First-principles data

crystal, symmetry, functional, bulk modulus B_0 [GPa]
monoclinic Ba₂Cu₂BiS₅, "C2/m, no. 12", PET-MAD-S 1.6 (machine-learned potential), 51
rhombohedral BiAsSe₃, "R3m, no. 160", rVV10, 41
monoclinic KTlI₂, "C2/m, no. 12", r2SCAN, 14
tetragonal Ta₃VW₄, "P4/mmm, no. 123", PBEsol, 262
FeSeS, P213, PET-OMat-S (machine-learned potential), 138
monoclinic TiAuZnAl, "P2/m, no. 10", r2SCAN, 134
orthorhombic Hg₃S₂Se, "Cmc2₁, no. 36", Stillinger-Weber (force field), 62
monoclinic In₂Po₅, "C2/m, no. 12", LDA, 26